First-principles data

[DD-RSH-CAM] MgZnSe2 in P-4m2, Br on Se's site, an ordered alloy (remark: this method missed its lab check): highest stable charge = 1 e, lowest stable charge = 0.00 e